Simulation summary

1. MgLaHg2 (Fm-3m), uniaxially strained by +1% along [110]: PET-OMat-S (machine-learned potential) strain energy E_s 0.286 meV per atom, uniaxial tensile stress (negative in compression) 0.365 GPa
2. NbSSe (P-6m2), (0001) plane strained biaxially by -1.5%: PBE+D3(BJ) strain energy E_s 6.191 meV per atom, mean in-plane stress σ_∥ (positive = tensile) -3.224 GPa
3. NbPSe (Immm), uniaxially strained by +2% along [010]: PET-MAD-S 1.6 (machine-learned potential) strain energy E_s 2.793 meV per atom, uniaxial tensile stress (negative in compression) 2.154 GPa
4. Pb4SnSe4Te (R3m), -0.75% biaxial strain in the (0001) plane: rev-vdW-DF2 strain energy E_s 0.747 meV per atom, mean in-plane stress σ_∥ (positive = tensile) -0.519 GPa